DFT results

compound & space group & case & functional & result \\
\hline
trigonal Ni$_{5}$Cu$_{7}$ & #156 & Mn replacing Cu (MnCu) (site 6 of 7), 4.76% Mn doping & r2SCAN+rVV10 & density of states N(E) averaged over approximately E$_{F}$ ± 0.4 eV 0.722 states/eV per atom; near-E$_{F}$ spin polarization -54.10 %; net spin magnetic moment per cell 13.28 μ_B; largest local magnetic moment (spin contribution) 3.862 μ_B \\
monoclinic ordered Ge$_{2.5}$Si$_{1.5}$C$_{3}$ & #8 & Sb replacing Ge (SbGe) (site 4 of 5), 1/15 substitution & HSE06 & density of states N(E) averaged over approximately E$_{F}$ ± 0.4 eV 0.121 states/eV per atom \\